First-principles data

| Compound | Symmetry | Theory | Calculated smallest direct gap [eV] | expt. |
|---|---|---|---|---|
| ZrSiN2O | #9 | LDA+U | 3.199 | - |
| Na2YGaS4 | I-4 | HISS | 4.670 | - |
| ordered AlAs0.25Sb0.75 | #25 | HSE06 | 1.487 | - |
| ZrSn2SiO8 | #35 | HSE06 | 3.837 | - |
| HgS | Pmmn | r²SCAN | 0.308 | HgS (cinnabar (alpha), P3121): band gap 2.1 eV (direct) |
| dirubidium sulfide | #136 | DD-r2SCANH | 3.269 | - |
| ordered Al0.5Ga1.5Se3 | #1 | rSCAN | 1.560 | - |
| Mg2C3 | C2/m | r²SCAN | 2.643 | - |